{"formula": "bare Co(0001)", "case": "surface Co atom (bonded to 9 Co, and to Al of the adsorbate; level with the adsorbate-free surface's top heavy atom) beside intact adsorbed AlMe2Cl, coverage 1.19 per nm²", "xc": "PBEsol ΔSCF on r²SCAN+rVV10 geometries", "remark": "its lab check passed, but had no case like this; partly dissociated, with a bond stretched by over 18%; at best metastable, as a reacted form is lower; about the mean of a spin-split line", "Co 2p3/2 core-level shift with respect to the substrate line [eV]": -0.15}